With TM, we obtain for hafnium molybdenum selenide (Hf₃MoSe₆) (space group R3̄, #148) a near-Fermi-level density of states (DOS, window half-width ≈ 0.2 eV) of 0.474 states/eV per atom, a spin polarisation near the Fermi level of -12.82 % and a max. atomic spin moment ms of 1.271 μB.

Calculations on CdI2-type tin diselenide (biaxially strained by +1.5% in the (101̄0) plane, cell otherwise fixed) with MS-PBEl yield a directional harmonic mean hole mass ⟨1/mh*⟩⁻¹ of 0.465 m₀.

With LAK, we obtain for PbSb2O6 (space group P-31m) (-3% biaxial strain in the (0001) plane) a directional harmonic mean hole mass ⟨1/mh*⟩⁻¹ of 0.660 m₀, a strain energy per atom of 26.14 meV/atom and a mean in-plane normal stress in the tension-positive convention of -9.147 GPa.

With PET-OMat-S (machine-learned potential), we obtain for MoRhCo₆ intermetallic (space group P4/mmm, #123) a single-crystal elastic constant C44 of 153.2 GPa, a Poisson's ratio (Hill) of 0.241, a polycrystalline longitudinal sound velocity of 5.477 km/s, a S-wave velocity of the polycrystalline material of 3.200 km/s and a Debye temperature ΘD from the average sound velocity of 466.3 K.

With MS0, we obtain for ZrCo₂Al intermetallic (space group P4/mmm, #123) (P4/mmm-ordered, unlike-pair fraction 33%) (remark: doubtful: it includes the strain energy of another functional's geometry) a ΔE vs. Fm3̄m order of 270.6 meV/atom.

Calculations on Ti₂Cu₃ intermetallic (space group P4/nmm, #129) (biaxially strained by +3.6% in the (001) plane) with HSE yield a near-Fermi-level density of states (DOS, window half-width ≈ 0.2 eV) of 0.306 states/eV per atom, a spin polarisation near the Fermi level of -3.28 %, a max. atomic spin moment ms of 0.441 μB, a strain energy per atom of 23.58 meV/atom and a mean in-plane normal stress in the tension-positive convention of 7.432 GPa.

With MS-PBEl, we obtain for NbRh₄Al intermetallic (space group F4̄3m, #216) a volume per atom of 15.2 Å³ per atom.

With r2SCAN+SOC, we obtain for ordered Mg₀.₅Zn₀.₅HfPt₂ (space group R3̄m, #166) (-1.2% uniaxial strain parallel to [0001]) a near-Fermi-level density of states (DOS, window half-width ≈ 0.2 eV) of 0.454 states/eV per atom, a strain energy per atom of 1.355 meV/atom and a uniaxial tensile stress (negative in compression) of -2.312 GPa.